First-principles data

According to ωB97M-V/SMD//B3LYP-D4, the second transition state in the aqueous cleavage of the Ti-N bond of Ti(OOH)(OH)2-NHTi(OH)3 (a cluster model of titanium nitride in peroxide) by H3PO4 (3 further explicit waters, etchant at 1 mol/L, a path on which the metal first binds the new group; at this point: H transfer) has a Ti–N(leaving group) Wiberg bond index of 0.41, a central Ti atomic charge (IAO) of 1.37 e and an IAO atomic charge on the departing N atom of -0.93 e.

At the ωB97M-V/SMD//B3LYP-D4 level, the second transition state in the aqueous cleavage of the Ti-N bond of Ti(OH)3-NHTi(OH)3 (a cluster model of the oxidised surface of a nitride of Ti) by acetic acid (3 further explicit waters, etchant at 1 mol/L, a path on which the metal first binds the new group; at this point: Ti-N breaks) shows a Ti–N(leaving group) Wiberg bond index of 0.04, a central Ti atomic charge (IAO) of 1.50 e and an IAO atomic charge on the departing N atom of -0.90 e.

According to ωB97M-V/SMD//B3LYP-D4, the transition state in the aqueous cleavage of the Ti-N bond of Ti(OOH)(OH)2-NHTi(OH)3 (a cluster model of titanium nitride in peroxide) by OH⁻ (3 further explicit waters, etchant at 1 mol/L, hydrolysis; at this point: Ti-N breaks) has a Ti–N(leaving group) Wiberg bond index of 0.07, a central Ti atomic charge (IAO) of 1.37 e and an IAO atomic charge on the departing N atom of -0.96 e.

According to ωB97M-V/SMD//B3LYP-D4, the first intermediate in the aqueous cleavage of the Ti-N bond of Ti(OH)3-NHTi(OH)3 (a cluster model of the oxidised surface of a nitride of Ti) by oxalic acid (3 further explicit waters, etchant at 1 mol/L, a path on which the metal first binds the new group; at this point: with the bond whole and a new group other than water on the metal) has a Ti–N(leaving group) Wiberg bond index of 0.41, a central Ti atomic charge (IAO) of 1.39 e and an IAO atomic charge on the departing N atom of -0.94 e.

According to ωB97M-V/SMD//B3LYP-D4, the intermediate in the aqueous cleavage of the Ti-N bond of Ti(OH)3-NHTi(OH)3 (a cluster model of the oxidised surface of a nitride of Ti) by H2PO4⁻ (3 further explicit waters, etchant at 1 mol/L, a path on which the metal first binds the new group; at this point: with the bond whole and a new group other than water on the metal) has a Ti–N(leaving group) Wiberg bond index of 0.47, a central Ti atomic charge (IAO) of 1.40 e and an IAO atomic charge on the departing N atom of -0.95 e.

According to ωB97M-V/SMD//B3LYP-D4, the transition state in the aqueous cleavage of the Ti-N bond of Ti(OOH)(OH)2-NHTi(OH)3 (a cluster model of titanium nitride in peroxide) by water (3 further explicit waters, in pure water, hydrolysis; at this point: Ti-O forms, Ti-N breaks and H transfer) has a Ti–N(leaving group) Wiberg bond index of 0.08, a central Ti atomic charge (IAO) of 1.48 e, an IAO atomic charge on the departing N atom of -0.91 e and a Wiberg bond order (WBO) of the forming titanium–oxygen bond of 0.34.

At the ωB97M-V/SMD//B3LYP-D4 level, the first transition state in the aqueous cleavage of the Ti-N bond of Ti(OH)3-NH2 (a cluster model of the oxidised surface of a nitride of Ti) by H3PO4 (3 further explicit waters, etchant at 1 mol/L, a path on which the metal first binds the new group; at this point: Ti-O forms) shows a Ti–N(leaving group) Wiberg bond index of 0.41, a central Ti atomic charge (IAO) of 1.41 e, an IAO atomic charge on the departing N atom of -0.79 e and a Wiberg bond order (WBO) of the forming titanium–oxygen bond of 0.04.

At the ωB97M-V/SMD//B3LYP-D4 level, the second intermediate in the aqueous cleavage of the Ti-N bond of Ti(OH)3-NHTi(OH)3 (a cluster model of the oxidised surface of a nitride of Ti) by HF2⁻ with NH4⁺ (3 further explicit waters, etchant at 1 mol/L, its parts already together, a path on which the metal first binds the new group; at this point: with the bond whole and a new group other than water on the metal) shows a Ti–N(leaving group) Wiberg bond index of 0.39, a central Ti atomic charge (IAO) of 1.54 e and an IAO atomic charge on the departing N atom of -0.96 e.

According to ωB97M-V/SMD//B3LYP-D4, the first intermediate in the aqueous cleavage of the Ti-N bond of Ti(OH)3-NH2 (a cluster model of the oxidised surface of a nitride of Ti) by H3PO4 (3 further explicit waters, etchant at 1 mol/L, a path on which the metal first binds the new group; at this point: with the bond whole and a new group other than water on the metal) has a Ti–N(leaving group) Wiberg bond index of 0.38, a central Ti atomic charge (IAO) of 1.43 e and an IAO atomic charge on the departing N atom of -0.79 e.

At the ωB97M-V/SMD//B3LYP-D4 level, the second intermediate in the aqueous cleavage of the Ti-N bond of Ti(OOH)(OH)2-NHTi(OH)3 (a cluster model of titanium nitride in peroxide) by HF2⁻ (3 further explicit waters, etchant at 1 mol/L, a path on which the metal first binds the new group; at this point: with the bond whole and a new group other than water on the metal) shows a Ti–N(leaving group) Wiberg bond index of 0.36, a central Ti atomic charge (IAO) of 1.44 e and an IAO atomic charge on the departing N atom of -0.93 e.